formula  case  theory  remark  height of the monolayer's topmost atom above that of the uncoated surface, excluding hydrogen atoms [angstrom]
clean silver (111) surface  ordered monolayer of the phosphonic acid C10H6F17O3P (R-PO(OH)2 → RPO3H* + ½ H2, R = 1H,1H,2H,2H-perfluorodecyl), molecular coverage 2.32 nm⁻², 1 per periodic cell  rev-vdW-DF2  this kind of calculation missed its lab check  11.4
unmodified WO3(001) in the monoclinic phase  ordered monolayer of the thiol C12H23F3S (R-SH → RS* + H*, R = 12,12,12-trifluorododecyl, H* on a surface anion), molecular coverage 3.69 nm⁻², 2 per periodic cell  rev-vdW-DF2  this kind of calculation missed its lab check; protons moved, so the layer isn't quite the equation's product  12.1
bare (111)-oriented Cu2O surface  ordered monolayer of the thiol C6H5F9S (R-SH → RS* + H*, R = 1H,1H,2H,2H-perfluorohexyl, H* on a surface anion), molecular coverage 3.23 nm⁻², 1 per periodic cell  rev-vdW-DF2  this kind of calculation missed its lab check; a non-stoichiometric surface may be more stable; includes a rearrangement of the surface  8.1
bare (100)-oriented TiN surface  ordered monolayer of the amine C18H39N (R-NH2 → RNH2*, R = octadecyl), molecular coverage 4.48 nm⁻², 2 per periodic cell  rev-vdW-DF2  this kind of calculation missed its lab check  20.4
clean (101) facet of anatase-phase TiO2  ordered monolayer of the thiol C11H22S (R-SH → RS* + H*, R = undec-10-enyl, H* on a surface anion), molecular coverage 2.58 nm⁻², 1 per periodic cell  rev-vdW-DF2  this kind of calculation missed its lab check; protons moved, so the layer isn't quite the equation's product  8.4
clean copper (100) surface  ordered monolayer of the thiol C12H26S (R-SH → RS* + ½ H2, R = dodecyl), molecular coverage 3.94 nm⁻², 1 per periodic cell  rev-vdW-DF2  this kind of calculation missed its lab check; without the metal adatoms that real thiolates bind  12.3
(101) surface of α-cristobalite SiO2 with a single-silanol density of 4.9 nm⁻²  ordered monolayer of the silanetriol C4H12O3Si (O-H* + R-Si(OH)3 → O-Si(OH)2R* + H2O, R = butyl), molecular coverage 4.9 nm⁻², 2 per periodic cell  rev-vdW-DF2  this kind of calculation missed its lab check; the silanes aren't cross-linked  6.7
bare α-Al2O3(0001)  ordered monolayer of the carboxylic acid C13H10O2 (R-COOH → RCOO* + H*, R = biphenyl-4-yl, H* on a surface anion), 5.11 molecules per nm², 2 per cell  rev-vdW-DF2  this kind of calculation missed its lab check  11.5